DFT results

NaLiAg2I4 [I-4, #82] by r2SCAN+rVV10 shifted to the HSE06 gap => RI at 589 nm (polarization ⊥ c) 1.98, refractive index at 589 nm for light polarized along c 1.99
Ca2ScPuN4 [P2/m] by r2SCAN shifted to the HSE06 gap => refractive index n for 589 nm light polarised almost normal to the a–b plane 2.80, refractive index n_b at 589 nm 3.09, refractive index n at 9° from [100] (λ = 589 nm) 3.51
C10H10O2S2 [C2/c, #15] by r2SCAN+rVV10 shifted to the HSE06 gap => refractive index at 589 nm normal to the ab plane 1.71, refractive index n_b at 589 nm 1.81, index of refraction for a-polarized light (589 nm) 2.01
NaAgMnCl6 [C2, #5] by r2SCAN+U+rVV10 shifted to the HSE06 gap => refractive index n at 22° from [100] (λ = 589 nm) 1.64, refractive index at 589 nm at 28° to the c axis 2.22, refractive index n_b at 589 nm 2.51
KMg4As3 [R-3m, #166] by r2SCAN+rVV10 shifted to the HSE06 gap => RI at 589 nm (polarization ⊥ c) 2.93, refractive index at 589 nm for light polarized along c 3.06
(N2H5)(H2PO4) [P212121] by r2SCAN+rVV10 shifted to the HSE06 gap => index of refraction for a-polarized light (589 nm) 1.56, refractive index n_b at 589 nm 1.57, refractive index at 589 nm for light polarized along c 1.56
RbKSr2Bi2 [P4mm, #99] by r2SCAN shifted to the HSE06 gap+SOC => RI at 589 nm (polarization ⊥ c) 3.32, refractive index at 589 nm for light polarized along c 3.14
AgZnF6 [P-31c, #163] by r2SCAN shifted to the HSE06 gap => RI at 589 nm (polarization ⊥ c) 2.69, refractive index at 589 nm for light polarized along c 2.93
K2YbP4O12 [I-4, #82] by r2SCAN shifted to the HSE06 gap => RI at 589 nm (polarization ⊥ c) 1.61, refractive index at 589 nm for light polarized along c 1.64
Pb8Y6OF32 [R-3, #148] by r2SCAN shifted to the HSE06 gap+SOC => RI at 589 nm (polarization ⊥ c) 1.79, refractive index at 589 nm for light polarized along c 1.80
CaNiGe2O6 [C2/c] by r2SCAN+U shifted to the HSE06 gap => refractive index at 589 nm at 16° to the c axis 1.84, refractive index n_b at 589 nm 1.86, refractive index n at 32° from [100] (λ = 589 nm) 1.89
C9H13N3O5 [P21] by r2SCAN+rVV10 shifted to the HSE06 gap => refractive index n_b at 589 nm 1.60, refractive index n at 20° from [100] (λ = 589 nm) 1.68, refractive index at 589 nm at 24° to the c axis 1.71
SmMoO4Br [P-1, #2] by r2SCAN shifted to the HSE06 gap => refractive index n_b at 589 nm 1.96, refractive index (589 nm, nearly ⊥ bc plane) 2.09, refractive index at 589 nm at 18° to the c axis 2.13
Ca2SiF8 [C2/m, #12] by r2SCAN shifted to the HSE06 gap => refractive index n_b at 589 nm 1.42, refractive index at 589 nm at 13° to the c axis 1.44, refractive index n at 32° from [100] (λ = 589 nm) 1.44
Ca3Co2H12 [P-3m1, #164] by r2SCAN shifted to the HSE06 gap => RI at 589 nm (polarization ⊥ c) 2.00, refractive index at 589 nm for light polarized along c 2.03
Ce(SO4)(OH) [P2_1/c, #14] by r2SCAN+U shifted to the HSE06 gap => refractive index at 589 nm at 24° to the c axis 1.69, refractive index n at 45° from [100] (λ = 589 nm) 1.70, refractive index n_b at 589 nm 1.70
KNaY2F8 [Pmmm, #47] by r2SCAN shifted to the HSE06 gap => index of refraction for a-polarized light (589 nm) 1.47, refractive index n_b at 589 nm 1.46, refractive index at 589 nm for light polarized along c 1.47
BiCu3S3 [P212121] by r2SCAN shifted to the HSE06 gap+SOC => index of refraction for a-polarized light (589 nm) 3.89, refractive index n_b at 589 nm 3.57, refractive index at 589 nm for light polarized along c 3.87
La2WO6 [P2/c] by r2SCAN shifted to the HSE06 gap => refractive index n_b at 589 nm 2.13, refractive index n at 44° from [100] (λ = 589 nm) 2.13, refractive index at 589 nm at 31° to the c axis 2.22
SrYAuTe2S [Cmcm, #63] by r2SCAN+rVV10 shifted to the HSE06 gap => index of refraction for a-polarized light (589 nm) 3.48, refractive index n_b at 589 nm 3.55, refractive index at 589 nm for light polarized along c 3.24
Li2P2S6 [C2/m, #12] by r2SCAN shifted to the HSE06 gap => refractive index n_b at 589 nm 2.18, refractive index n for 589 nm light polarised almost normal to the a–b plane 2.35, refractive index n at 10° from [100] (λ = 589 nm) 2.45
Rb2Pu3RuO12 [P2, #3] by r2SCAN shifted to the HSE06 gap => refractive index n_b at 589 nm 2.47, refractive index at 589 nm at 15° to the c axis 2.66, refractive index n at 13° from [100] (λ = 589 nm) 2.79
Ba2P3 [P21/c] by r2SCAN+rVV10 shifted to the HSE06 gap => refractive index n at 3° from [100] (λ = 589 nm) 3.42, refractive index n for 589 nm light polarised almost normal to the a–b plane 3.95, refractive index n_b at 589 nm 4.03
K3Sc2NpS6 [C2/m, #12] by r2SCAN shifted to the HSE06 gap => refractive index at 589 nm normal to the ab plane 2.25, refractive index n_b at 589 nm 2.64, index of refraction for a-polarized light (589 nm) 3.02
Fr3Hg2Cl2F5 [I4/mmm, #139] by r2SCAN+rVV10 shifted to the HSE06 gap => RI at 589 nm (polarization ⊥ c) 1.76, refractive index at 589 nm for light polarized along c 1.84
C4H6N6O5 [P2_1, #4] by r2SCAN+rVV10 shifted to the HSE06 gap => refractive index at 589 nm at 22° to the c axis 1.66, refractive index n_b at 589 nm 1.84, refractive index n at 29° from [100] (λ = 589 nm) 1.95
C14H17BrN2 [P2_1, #4] by r2SCAN+rVV10 shifted to the HSE06 gap => refractive index n_b at 589 nm 1.68, refractive index at 589 nm at 35° to the c axis 1.79, refractive index n at 41° from [100] (λ = 589 nm) 1.86
C10H12N4O5S2Zn [C2/c, #15] by r2SCAN+rVV10 shifted to the HSE06 gap => refractive index n_b at 589 nm 1.66, refractive index n at 30° from [100] (λ = 589 nm) 1.84, refractive index at 589 nm at 28° to the c axis 1.89
CoPO4 [P2_1, #4] by r2SCAN+U shifted to the HSE06 gap => refractive index at 589 nm at 59° to the c axis 1.82, refractive index n_b at 589 nm 1.87, refractive index n at 30° from [100] (λ = 589 nm) 1.91
YFeCrO5 [P2_1/c, #14] by r2SCAN+U shifted to the HSE06 gap => refractive index n_b at 589 nm 2.31, refractive index n at 27° from [100] (λ = 589 nm) 2.40, refractive index at 589 nm at 27° to the c axis 2.53
VCrAl [I4mm, #107] by r2SCAN shifted to the HSE06 gap => RI at 589 nm (polarization ⊥ c) 4.96, refractive index at 589 nm for light polarized along c 5.64
MgIn2Po4 [I-42m, #121] by r2SCAN+rVV10 shifted to the HSE06 gap => RI at 589 nm (polarization ⊥ c) 3.92, refractive index at 589 nm for light polarized along c 4.30